zinc-blende BP [F-43m, #216]
functional: PBE0
calculated band-gap energy: 2.68 eV
measured: band gap 2.1 eV (zincblende, 300 K)